At the r²SCAN+rVV10 level, a 2-atom Ta cluster on bare β-Si3N4(0001) (unreacted with the surface) (remark: this method missed its lab check; an atom lies within the surface; the surface is metastable, as it has a lower form; the flat form isn't level) shows a ΔE(upright or heaped − flat-lying) of 0.40 eV.

At the r2SCAN level, Al on Hf's site next to Ti on Hf's site in monoclinic HfO2 (space group P21/c) (charge -1, atom: Al with 6 O at 1.85 to 2.12 Å, part of the defect) shows a ground-state Bader charge of Al of 2.52 e.

According to PBEsol on HSE06 geometries, oxygen on the carbon site next to gallium on the silicon site (O_C–Ga_Si) in 4H-SiC (4H polytype, charge 0, spin 1/2, on the hexagonal site of Si and the quasi-cubic site of C, about C1 symmetry, nucleus: C with 4 Si at 1.88 to 1.89 Å, 4.6 Å from the atom with the most spin) has a ¹³C Fermi contact term a of 30.3 MHz, a b(¹³C) (where A∥ = a + 2b) of 1.01 MHz and a ∫(ρ↑ − ρ↓) dV over the atom's Voronoi cell of 0.014 electrons.

At the PBEsol on r²SCAN+rVV10 geometries level, bulk body-centred tetragonal (P42/mnm) ZnO (remark: not checked against measurements) shows an energy relative to bulk wurtzite (P63mc) of 61.9 meV per cation.

According to RPBE ΔSCF on r²SCAN+rVV10 geometries, an O atom (bonded to Si and Ti of the surface) of reacted SO2 (split into 2 × O (on Si and Ti) and S (on Si and Ti)) on pristine (001) facet of C54-type TiSi₂ (θ = 0.64 nm⁻²) (remark: not checked against measurements; the thin slab distorts; the surface is metastable, as it has a lower form; other products may be lower) has an O 1s BE shift (after adding the work function of the surface without adsorbates, reference: O attached to S in SO₂ vapor) of -6.18 eV.

According to rev-vdW-DF2//r²SCAN+rVV10, the reaction 1/2 I2(g) → I(surface) on initially bare Ge(100), with buckled dimers (p(2×2)), after adsorbing 12.5 I per nm² (1.28 nm² cell) (remark: r2SCAN+rVV10 missed its lab check on metals; a lower structure may exist; a rebuilt layer, which a real surface needn't reach) has a mean energy of reaction for building up this coverage from zero of -0.97 eV and a mean energy change of the reaction on going from 9.4 nm⁻² to this coverage of -0.74 eV.

At the r²SCAN with semicore states level, an O atom (bonded to 2 In and 1 Ga at 1.83 to 2.20 Å) in amorphous In-Ga-Zn oxide (In:Ga:Zn = 3:2:1) (defect-free, quenched sample 8) (remark: such values missed their lab check; a learned potential made the glass) shows a ¹⁷O C_Q of 4.60 MHz.

According to r2SCAN, vacancy-assisted rhenium migration in MoSi₂ (space group I4/mmm) (occupying the Mo lattice site, associated with a missing Mo atom) (remark: a structure wasn't relaxed in its final electronic state) has a Bader charge on Re at the saddle point of -1.20 e, a magnetic moment of Re at the transition state of 0 μ_B, a relaxation volume at the saddle point of 7.5 Å³ and a nearest rhenium-silicon distance at the transition state of 2.24 Å.

According to rev-vdW-DF2, the inward Cl diffusion step at the CoAl(110) surface terminated by Al and Co (Cl coverage 1.5 nm⁻², inward, lowest-energy surface site → lowest-energy site at 2.15–4.3 Å depth) (remark: not checked against measurements; magnetic, but relaxed without spin; the highest saddle was missed, so the barrier is only a lower bound; rough, as the saddle is mainly a motion of other atoms; the saddle leads to a state with a displaced host atom) has a rate prefactor ν at 300 °C of 2.1e+12 s⁻¹.

At the PBEsol ΔSCF on r²SCAN geometries level, an oxygen vacancy next to aluminum on the scandium site (V_O–Al_Sc) in cubic Sc₂O₃ (charge +2, on the Sc site with 6 O at 2.08 to 2.16 Å, atom: O with 1 Al at 1.92 Å and 3 Sc at 2.07 to 2.27 Å, 1.9 Å from the defect) (remark: such values missed their lab check) shows an O 1s core-level shift (CLS) referenced to the ideal bulk crystal of 0.68 eV.

According to HSE06, zinc on the gallium site next to aluminum on the gallium site (Zn_Ga–Al_Ga) in monoclinic Ga₂O₃ (charge 0, spin 1/2, on the Ga site with 4 O at a mean 1.84 Å and the Ga site with 6 O at a mean 2.00 Å, about C1 symmetry, nucleus: O with 1 Ga at 1.91 Å, 1 Al at 1.96 Å and 1 Zn at 2.03 Å, with the most spin) has a ¹⁷O HFC principal value A_ii (lowest in magnitude) of 49.2 MHz, an intermediate-magnitude principal value of the ¹⁷O hyperfine tensor of 49.9 MHz, a ¹⁷O A-tensor eigenvalue of largest magnitude of -292 MHz and a core-polarisation term of the isotropic ¹⁷O HFCC of 97.7 MHz.

According to HSE06, manganese on the zirconium site (Mn_Zr) in monoclinic ZrO₂ (space group P2₁/c) (charge -1, spin 2, about C1 symmetry, nucleus: O with 2 Zr at 2.00 to 2.08 Å and 1 Mn at 2.18 Å, 2.18 Å from the atom with the most spin) has an a_iso(¹⁷O) of -12.8 MHz, an anisotropic ¹⁷O hyperfine coupling constant b (A∥ = a + 2b) of -1.87 MHz, an eQV_zz/h at the ¹⁷O nucleus of -1.14 MHz, a nuclear quadrupole coupling asymmetry η of 0.35, a ∫(ρ↑ − ρ↓) dV over the atom's Voronoi cell of 0.058 electrons and a site-projected net spin of s character (PAW sphere) of 0.006 electrons.

At the RPBE level, PH₃ adsorbed on the clean Ag(111) surface (not dissociated, surface concentration 0.87E14 cm-2) shows a minimum P-Ag distance between adsorbate P and surface Ag of 2.63 Å.

At the RPBE level, a single iridium adatom at the B-type step edge, with its triangular microfacet, on hafnium (0001) (remark: the same calculation in r2SCAN+rVV10 missed its lab check on barriers; the adatom is metastable, as it's lower once it enters or rearranges the surface; the program warned about an electronic state) shows a step-down diffusion barrier via the hopping mechanism, relative to the upper-edge site of 1.859 eV, an Ehrlich–Schwöbel barrier via hopping (saddle-point energy at the step minus that on the terrace) of 1.389 eV and an exchange barrier for interlayer transport down the step, measured from the upper-edge site of 0.715 eV.

According to PBEsol on HSE06 geometries, silicon on the gallium site next to oxygen on the phosphorus site (Si_Ga–O_P) in zinc blende GaP (charge +1, spin 1/2, about Cs symmetry, nucleus: P with 4 Ga at 2.33 to 2.38 Å, 2.33 Å from the atom with the most spin, mean of 2 alike) (remark: this charge is never the stable one; the isotropic part lacks core polarization; in a test radical the isotropic part was over 25% off the all-electron value) has a ³¹P Fermi contact hyperfine constant of 21.4 MHz and a b(³¹P) (A∥ = a + 2b) of 9.32 MHz.

According to DD-PBE0 on r²SCAN geometries, an isolated Rh atom dissolved in a-SiO₂ (OH:Si = 1:6) (charge state q = 0, lowest-energy site per supercell, averaged over supercells) (remark: not checked against measurements; the glass is a bond-switching model) has a solution energy relative to a free Rh atom of -1.16 eV.

At the RPBE//rev-vdW-DF2 level, cyclo-CH₂CH₂CH₂CH₂CH₂CH₂ adsorbed on the Si/Ti-terminated Ti₅Si₃(0001) surface (remark: the same calculation in rev-vdW-DF2 missed its lab check; the program warned about an electronic state) shows a chemisorption or physisorption energy (negative if bound) of 0.27 eV and a ΔE_f [CH₄(g)/H₂(g) reference] of 4.98 eV.

At the B3LYP-D4/C-PCM level, the third intermediate along the aqueous H₃PO₄ etching pathway of ZrO₂, modeled as Zr-O bond cleavage in the Zr(OH)₃-OZr(OH)₃ cluster (1 further explicit water, etchant at 1 mol/L, a path on which the metal first binds the new group; at this point: with the bond whole and a new group other than water on the metal) shows a length of the Zr–O bond to the leaving group of 2.104 Å.

At the PBEsol level, Lu-doped layered hexagonal GaN (33.3% of cation sites, layers held flat) (on a wurtzite-phase (0001) template at +2% epitaxial strain, single quasirandom Ga₃₂Lu₁₆N₄₈ supercell) (remark: not checked against measurements) shows an energy relative to the wz film of 232.7 meV per formula unit.

According to PBEsol, a 5-atom Ag cluster on Mo(110), with half a layer of O in threefold hollows (2×1) (lowest form found, unreacted with the surface) (remark: the same calculation in r2SCAN+rVV10 missed its lab check; a larger cell may hold a lower, longer shape) has a binding energy per atom relative to isolated adatoms (positive = bound) of 0.05 eV, an energy cost of splitting off one atom as an isolated adatom of -0.05 eV, a formation energy per metal atom (reference: bulk metal) of 0.71 eV and a cohesive energy per atom of the adsorbed cluster, including its bonding to the surface, vs. free atoms (positive = bound) of 2.38 eV.

According to PBEsol on HSE06 geometries, nickel on the magnesium site (Ni_Mg) in B1 MgO (charge -1, spin 1/2, about D2h symmetry, nucleus: O with 5 Mg at 1.99 to 2.09 Å and 1 Ni at 2.23 Å, 2.23 Å from the atom with the most spin, mean of 2 alike) (remark: not a gapped ground state in this method) has an a_iso(¹⁷O) of -12.6 MHz, an anisotropic ¹⁷O hyperfine coupling constant b (A∥ = a + 2b) of -3.70 MHz, an eQV_zz/h at the ¹⁷O nucleus of -0.61 MHz and a ∫(ρ↑ − ρ↓) dV over the atom's Voronoi cell of 0.015 electrons.

According to PBEsol on HSE06 geometries, palladium on the gallium site (Pd_Ga) in wurtzite GaN (space group P6₃mc) (charge -1, spin 1, about Cs symmetry, nucleus: Ga with 4 N at 1.95 to 1.96 Å, 5.13 Å from the atom with the most spin) (remark: the isotropic part lacks core polarization) has an isotropic hf interaction constant a of ⁶⁹Ga of 13.2 MHz and a b(⁶⁹Ga) (axial hf term, A∥ = a + 2b) of 0.90 MHz.

According to r²SCAN with HSE06 band edges, nickel on the indium site (Ni_In) in ordered In₀.₂₅Al₀.₇₅As (space group P4̄3m) (ordered alloy) (remark: such peaks were too low in GaN; this method missed its lab check on levels) has a free-to-bound emission peak (radiative electron capture, initial q = 0) of 1.14 eV.

According to ωB97X-D3(BJ), the gas-phase conversion of WOCl₄ to WO(CH₃CH₂O)Cl₃ via protonolysis by CH₃CH₂OH with release of HCl has an entropy of activation at 298 K and 1 bar (singlet pathway, from separated reactants) of -167.7 J/(mol K) and a zero-point energy of the singlet transition state relative to the separated reactants of -9.1 kJ mol⁻¹.